DFT-r2SCAN predicts that a BeHg2Te3(100) slab (Cmc21) (film thickness 13.1 Å) has an electron affinity of 3.82 eV.

r²SCAN+rVV10 gives Hf2CoCu3Al2 (P3m1) a density of states within about 0.4 eV of the Fermi level of 0.468 states/eV per atom.

MACE-MPA-0 (machine-learned potential) predicts that an Y3Ir2NiAl3(10-10) slab (P-62m) (film thickness 12.0 Å) has a surface energy of 1.36 J/m².

DFT-HSE06 gives vanadium at the Se position (site 2 of 2) in gamma-gallium(II) selenide (site fraction 1/14) (remark: doubtful: it includes the strain energy of another functional's geometry) a substitution energy of 3.53 eV.

GAM gives a ZrPd2Si2(010) slab (Cmc21) (film thickness 5.6 Å) a work function of 4.04 eV.

DFT-r2SCAN gives a Cr8Co(110) slab (I4/mmm) (film thickness 11.9 Å) (remark: doubtful) a magnetic moment of 0.24 μB per atom.

CAM-B3LYP predicts that Se substituting for Si in wadsleyite (Mg2SiO4) (Imma) (1 in 4) has a calculated widest gap near the Fermi level of 8.482 eV and a calculated gap between filled and empty levels of 8.482 eV. Measurements on undoped Mg2SiO4 (forsterite, Pnma) find a band gap of 8.8 eV.

DFT-r2SCAN predicts that a neutral Zr vacancy (15-fold site) in Zr3AlO (Cmcm) (30-atom cell) has a largest shift of a host atom of 0.221 Å.

RS-DDH predicts that β-iron disilicide has a calculated widest gap near the Fermi level of 1.166 eV and a calculated gap between filled and empty levels of 1.166 eV. Experiment gives it a band gap of 0.86 eV (β, 77 K, indirect, optical measurements).

DFT-HSE06 predicts that a VW(111) slab (Fd-3m) (film thickness 14.1 Å) (remark: doubtful: it includes the strain energy of another functional's geometry) has a surface energy of 3.34 J/m².

r²SCAN+SOC predicts that the (0001) surface of AgCu2 (P3112) (13.0 Å film) (remark: doubtful) has a work function of 4.65 eV.

DFT-r2SCAN gives Pt5PdCo5Ni (Cm) (remark: doubtful: the cells may be in different spin or electronic states, so their differences needn't come from the stated change) a density of states within about 0.4 eV of the Fermi level of 0.757 states/eV per atom.